{"formula": "1T-S2Zr", "case": "neutral S vacancy, S-rich", "xc": "r2SCAN+rVV10", "formation energy of the unrelaxed defect [eV]": 4.35, "Δμ_tot [μB]": 0.0}
{"formula": "CuAlTeSe", "sg": "I212121", "case": "(101) surface, ending in Cu over Te, from the bulk band edges", "xc": "r2SCAN", "electron affinity χ [eV]": 3.82}
{"formula": "zinc telluride (ZnTe)", "case": "O diffusing interstitially, q=0", "xc": "HSE06", "remark": "this method missed its lab check", "activation energy for 3D migration [eV]": 1.02}
{"formula": "omeiite (As2Os)", "case": "(110) face, As-terminated, with As and 2 Os beneath, from the bulk band edges", "xc": "HSE06", "valence band maximum below the vacuum level [eV]": 5.95}
{"formula": "CuLaSTe", "sg": "#14", "case": "Te vacancy", "xc": "DD-RSH-CAM", "remark": "further charges may be stable", "transition level ε(0/2+) measured from the VBM [eV]": 0.85, "transition level ε(0/2+) measured down from the CBM [eV]": 0.24}
{"formula": "Ag2Al2TeS3", "sg": "C2", "case": "Ag vacancy", "xc": "r2SCAN with HSE06 band edges", "remark": "further charges may be stable", "transition level ε(−/0) measured from the VBM [eV]": 0.55, "transition level ε(−/0) measured down from the CBM [eV]": 2.05}
{"formula": "lithium vanadium chloride (LiVCl4)", "sg": "#2", "xc": "HSE06", "calculated single-layer band gap [eV]": 2.78}
{"formula": "F2Sr2Te", "sg": "#139", "case": "F vacancy", "xc": "DD-RSH-CAM", "transition level ε(0/+) measured from the VBM [eV]": 1.98, "transition level ε(0/+) measured down from the CBM [eV]": 1.91, "transition level ε(−/0) measured from the VBM [eV]": 3.33, "transition level ε(−/0) measured down from the CBM [eV]": 0.56}
{"formula": "iron cobalt germanide (Fe2Co3Ge)", "sg": "#164", "case": "(10-10) face, FeCo-terminated, with FeCo beneath", "xc": "r2SCAN", "work function φ [eV]": 4.28}
{"formula": "CdGaNO", "sg": "#29", "case": "Ga vacancy", "xc": "r2SCAN with HSE06 band edges", "transition level ε(+/3+) measured from the VBM [eV]": 1.07, "transition level ε(+/3+) measured down from the CBM [eV]": 0.58, "transition level ε(0/+) measured from the VBM [eV]": 1.63, "transition level ε(0/+) measured down from the CBM [eV]": 0.02}
{"formula": "KInTe2", "sg": "I4/mcm", "case": "(211) surface, ending in KIn over Te, from the bulk band edges", "xc": "r2SCAN+rVV10", "valence band maximum below the vacuum level [eV]": 4.82}
{"formula": "AgInW2O8", "sg": "P2/c", "case": "(010) surface, ending in 4 O over AgIn, from the bulk band edges", "xc": "HSE06", "electron affinity χ [eV]": 3.56}
{"formula": "Ba3Ca2N6Si2", "sg": "#15", "case": "N-on-Si antisite defect, in the growth that favours it most", "xc": "r2SCAN with HSE06 band edges", "defect formation energy at the valence band maximum (q = +1) [eV]": 2.80, "defect formation energy at the valence band maximum (q = -1) [eV]": 5.71, "defect formation energy at the valence band maximum (q = -2) [eV]": 8.25, "defect formation energy at the valence band maximum (q = -3) [eV]": 11.22}
{"formula": "cadmium telluride (CdTe)", "case": "complex formed by Ag at the Cd position and H in an interstitial position", "xc": "HSE06", "Eb ((Ag_Cd–H_i)^× formed from Ag_Cd′ + H_i^•, energy released on pairing) [eV]": 0.69}
{"formula": "ThGe2", "sg": "Cmcm", "case": "neutral Th vacancy, Th-rich", "xc": "r2SCAN", "formation energy of the unrelaxed defect [eV]": 4.65}
{"formula": "nickel aluminum oxide (Ni2AlO4)", "sg": "#227", "case": "(111) face, terminated by a half layer of Ni, with Al beneath", "xc": "r2SCAN", "Ni surface-atom displacement along the outward normal, referenced to the slab center [Å]": 0.00}
{"formula": "LaNiBi intermetallic", "sg": "#216", "case": "(100) face, Ni-terminated, with LaBi beneath, from the bulk band edges", "xc": "r2SCAN", "valence band maximum below the vacuum level [eV]": 3.88}
{"formula": "monoclinic HfO2", "case": "complex formed by N at the O position and the O vacancy", "xc": "PBE0", "remark": "the host may rearrange around N_O–v_O(+5)", "transition level ε(4+/5+) measured from the VBM [eV]": 1.38}
{"formula": "potassium thallium bromide (KTlBr4)", "sg": "#52", "case": "(010) face, terminated by a half layer of K, with Br beneath, from the bulk band edges", "xc": "HSE06", "electron affinity χ [eV]": 3.98}
{"formula": "potassium antimonide (KSb)", "sg": "#14", "case": "Te at the Sb position, site 4e at 0.32 0.6 0.29, in the growth that favours it most", "xc": "r2SCAN+rVV10 with HSE06 band edges", "defect formation energy at the valence band maximum (q = +1) [eV]": 0.63, "defect formation energy at the valence band maximum (q = 0) [eV]": 1.18, "defect formation energy at the valence band maximum (q = -1) [eV]": 2.10, "defect formation energy at the valence band maximum (q = -2) [eV]": 3.58, "defect formation energy at the valence band maximum (q = -3) [eV]": 5.23}
{"formula": "sulvanite-type Cu3NbTe4", "case": "Te interstitial", "xc": "HSE06", "transition level ε(+/2+) measured from the VBM [eV]": 0.09, "transition level ε(+/2+) measured down from the CBM [eV]": 1.43, "transition level ε(0/+) measured from the VBM [eV]": 0.55, "transition level ε(0/+) measured down from the CBM [eV]": 0.97, "transition level ε(−/0) measured from the VBM [eV]": 1.41, "transition level ε(−/0) measured down from the CBM [eV]": 0.11}
{"formula": "Na3As-type Na3P", "case": "(10-11) face, Na-terminated, with 2 Na beneath", "xc": "r2SCAN", "surface energy [J/m2]": 0.45}
{"formula": "niobium rhodium sulfide (NbRhS4)", "sg": "#31", "xc": "r2SCAN+rVV10", "ΔHf [eV atom⁻¹]": -0.92}
{"formula": "Si", "case": "complex formed by Se on a lattice site and Cl in an interstitial position", "xc": "r2SCAN", "transition level ε(0/+) measured from the VBM [eV]": 0.73}
{"formula": "ClFeHO", "sg": "#14", "xc": "r2SCAN+U+rVV10", "volume [Å³ per atom]": 13.8}
{"formula": "Zn0.943Pb0.057Te", "sg": "#216", "case": "chemically disordered alloy", "xc": "r2SCAN+rVV10", "ΔHf [eV atom⁻¹]": -0.49}
{"formula": "rubidium titanium bromide (RbTi2Br9)", "sg": "#13", "case": "H in an interstitial position, in the growth that favours it most", "xc": "r2SCAN+rVV10 with HSE06 band edges", "defect formation energy at the valence band maximum (q = +1) [eV]": -0.39, "defect formation energy at the valence band maximum (q = 0) [eV]": 1.48, "defect formation energy at the valence band maximum (q = -1) [eV]": 3.59}
{"formula": "strontium magnesium nitride (Sr6Mg2N)", "sg": "#225", "case": "(110) face, terminated by 2 Sr, with Sr2Mg2N beneath", "xc": "r2SCAN", "Sr surface-atom displacement along the outward normal, referenced to the slab center [Å]": -0.09}
{"formula": "orthorhombic BaF2", "case": "Li in an interstitial position, in the growth that favours it most", "xc": "r2SCAN with HSE06 band edges", "remark": "further charges may be stable", "defect formation energy at the valence band maximum (q = +1) [eV]": -6.01, "defect formation energy at the valence band maximum (q = -1) [eV]": 11.13}
{"formula": "Mo0.256W0.744S2", "sg": "#160", "case": "chemically disordered alloy", "xc": "HSE06", "calculated electronic band gap Eg with SOC included [eV]": 1.52, "calculated minimum of Ec(k) − Ev(k) over the k-points evaluated [eV]": 2.23, "calculated band-gap bowing [eV]": 0.15}
{"formula": "barium lutetium oxide (Ba3Lu2O7)", "sg": "#139", "case": "(105) face, Ba-terminated, with 5 O beneath", "xc": "r2SCAN", "work function φ [eV]": 3.95}
{"formula": "Ba3S2Se5Th", "sg": "#44", "xc": "r2SCAN+rVV10", "smallest sulfur–sulfur separation d_min [Å]": 2.10, "smallest selenium–selenium separation d_min [Å]": 2.37, "closest Th–S contact distance [Å]": 2.89, "closest Th–Se contact distance [Å]": 2.94, "closest Ba–Se contact distance [Å]": 3.22, "closest Ba–S contact distance [Å]": 3.25}